Simulation summary

## bare (100) face of MgO, surface Mg atom (bonded to 5 O, and to N of the adsorbate; 0.1 Å above the adsorbate-free surface's top heavy atom; one of 3 alike) beside intact adsorbed Hf(NEtMe)4, adsorbate coverage of 0.71 per nm²
PBEsol ΔSCF on r2SCAN+rVV10 geometries results
remark: its lab check passed, but had no case like this; its calibration, in a metal, may not carry over
core-level Mg 2p3/2 binding energy (from the vacuum level of the adsorbate-free surface, calibrated to one measured line): 53.43 eV

## clean m-ZrO2(-111), Mg atom (bonded to 3 C, and to 3 O of the surface) of intact adsorbed MgCp2, adsorbate coverage of 0.75 per nm²
PBEsol ΔSCF on r2SCAN+rVV10 geometries results
remark: its lab check passed, but had no case like this; partly dissociated, with a bond stretched by over 18%; its calibration, in a metal, may not carry over
core-level Mg 2p3/2 binding energy (from the vacuum level of the adsorbate-free surface, calibrated to one measured line): 55.03 eV